Calculated properties

At the MS1 level, erbium replacing tantalum (Er_{Ta}) in ditantalum pentoxide (Ta₂O₅) (Cmmm, no. 65) (1 of 12 replaced) shows a total magnetic moment per cell of 5 Bohr magnetons and a largest single-site spin moment (m_max) of 3.065 Bohr magnetons.
According to SCAN+rVV10, a freestanding sheet of SnMoSe₄ has a WF of 5.53 eV.
According to PET-OMat-S (machine-learned potential), Nb₂MoSi (P4₂/mmc, no. 131) has a Hill-averaged shear modulus G_H of 95.47 GPa, a Young's modulus E in the Hill approximation of 246.6 GPa, a c11 of 343.1 GPa, a c12 of 137.3 GPa, a c13 of 108.8 GPa and a c33 of 377.6 GPa.
At the PBEsol+D3(BJ) level, AuSn₃Sb (001) (P2₁/c, no. 14) (t_film = 17.8 Å) (remark: doubtful: it includes the strain energy of another functional's geometry) shows a surface energy γ of 0.68 J/m2.
According to HSE06 hybrid DFT, a (101̄0) slab of CsVMo₂O₈ (thickness ≈ 15 Å, Cr substituted for the outermost Mo) has a magnetic moment of 0.17 μ_B/atom.
According to r2SCAN meta-GGA, the (100) surface of USiSe (I4/mmm) (7.7 Å film) has a near-Fermi-level density of states (DOS, window half-width ≈ 0.2 eV) of 0.675 states/eV per atom, a near-E_F spin polarization of 62.01 % and a largest single-site spin moment (m_max) of 2.396 Bohr magnetons.
At the HSE06+D3(BJ) level, ZrTiS₂Se₂ (Cm, no. 8) shows a computed bandgap energy of 0.69 eV.
At the r²SCAN+SOC level, AlB2-type zirconium boride (101̄1) (t_film = 6.5 Å) shows a surface energy γ of 2.92 J/m2.